Computed values

- SiO2 with an amorphous structure, reaction Si-O + HCl → Si-Cl + H-O of one molecule with one Si-O bond, activated complex for one scissile bond (1.62 Å, chosen for a low TS), attacked Si center bound to 4 O, leaving-group O to 2 Si at 128° to the scissile bond: r²SCAN+rVV10 (remark: a learned potential made the glass; the highest of 2 saddles; a higher saddle may lie on the way) distance between the attacked Si and the leaving O 2.37 Å, distance of the molecule's chlorine atom from the attacked silicon atom 2.10 Å, distance between the Cl of the molecule and the transferred H 2.52 Å, O···H distance (leaving atom to transferred atom) 0.98 Å
- Si3N4 with an amorphous structure, reaction Si-N + NH3 → Si-NH2 + H-N of one molecule with one Si-N bond, single 1.8 Å bond picked for low TS energy, attacked Si 4-fold coordinated by N, leaving N 3-fold coordinated by Si with its other bonds at 114° and 115° to this one: transition-state theory on r²SCAN+rVV10 (remark: not checked against measurements; a learned potential made the glass; other bonds change too; may be several orders of magnitude too high; includes the molecule's move from another atom, where it may react more easily; the attacked bond doesn't fully break; no tunnelling or back reaction) log₁₀ of the elementary-step rate constant in s⁻¹ once the molecule has reached the bond, at 25 °C -13.7
- a single Co adatom on Ru(0001) with a quarter monolayer of C: r²SCAN+rVV10 (remark: the added element's arrangement is assumed) nearest C neighbor distance at the minimum-energy binding site 1.89 Å, perpendicular height over the clean surface's highest atom, in the most favorable site 0.93 Å, Bader charge at the preferred adsorption site 0.51 e, Hirshfeld spin moment (absolute value) of the adsorbed atom at its global-minimum adsorption site 2.04 Bohr magnetons
- clean (110) surface of tungsten, HfCl4 adsorbed on a full inhibitor layer of butanoic acid (bound by nPrCOOH → C4H7O* + O* + ½ H2; 4.0 per nm²), supercell area of 1.48 nm²: optB88-vdW//r²SCAN+rVV10 (remark: not checked against measurements) adsorption energy for molecular (undissociated) adsorption, negative if favourable -1.14 eV